Calculated properties

Compound & System & Theory & Force pulling the fragment of 1 Al and 1 Cl back (at 17.19 fs) [eV/Å] & Force pulling the fragment of 1 Al and 1 Cl back (at 35.85 fs) [eV/Å] & Force pulling the fragment of 1 Al and 1 Cl back (at 57.03 fs) [eV/Å] & Force pulling the fragment of 1 Al and 1 Cl back (at 80.34 fs) [eV/Å] & Force pulling the fragment of 1 Al and 1 Cl back (at 115.4 fs) [eV/Å] & Force pulling the fragment of 1 Al and 1 Cl back (at 162.15 fs) [eV/Å] \\
\hline
initially bare Al(111), then modified (added Cl: 1.2 per nm²) & recoil ejection of AlCl from the surface, kick along the outward normal to the group fragment of 1 Al and 1 Cl as a whole, which has 6 Al-Al bonds to the surface and whose Al lies 2.18 Å below the highest atom, 0.83 nm² cell at 0 K, one trajectory after a recoil of 2.819 eV & r²SCAN molecular dynamics & 0.44 & 1.09 & 1.48 & 1.26 & 0.66 & 0.29 \\